Computed values

the gas-phase reaction ZnHCl → ZnCl + H was studied in PBE0-D3(BJ), where its initial-state Zn-H bond length for the ligand that is lost equals 1.502 Å, its total WMBO to the leaving ligand equals 0.66, its relaxed force constant of the breaking bond equals 242 N/m, its sum of Bader atomic charges over the leaving ligand in the reactant equals -0.29 e and its electronic bond dissociation energy without fragment relaxation equals 334 kJ/mol.